Calculated properties

Experiment gives BaCdGeSe4 (orthorhombic) a density of 5.051 g/cm³ (from X-ray cell).
Task: estimate the r2SCAN+rVV10 result for BaCdGeSe$_4$ [Ama2].
Answer: energy above the convex hull 0.0 meV per atom, cohesive energy per atom 3.73 eV per atom and D$_{calc}$ 5.08 g/cm^3